the rock-salt TiN(001) / fcc Al(111) junction, listed from the bottom up, matched at 10:12 surface cells, strained by up to 3%, close-packed rows parallel; r2SCAN (remark: an idealized interface); areal net Bader charge density of the lower TiN slab: -4.9 e/nm²; areal Bader charge density of the top Al: 4.9 e/nm²
N-terminated rock-salt TiN(111) / hcp Ru(0001) junction, sequence from the lowest layer up, 7:9 near-coincidence of surface cells, strains within 1.2%, 19° rotation between one crystal's close-packed rows and the next's; r2SCAN (remark: an idealized interface); areal net Bader charge density of the lower TiN slab: -4.6 e/nm²; areal Bader charge density of the top Ru: 4.6 e/nm²
interface between NaCl-type TiN(001) and fcc Ir(111), sequence from the lowest layer up, 11:16 near-coincidence of surface cells, strains within 1.8%, 4° rotation between one crystal's close-packed rows and the next's; r2SCAN (remark: an idealized interface; a lower structure may exist); areal net Bader charge density of the lower TiN slab: 3.9 e/nm²; areal Bader charge density of the top Ir: -3.9 e/nm²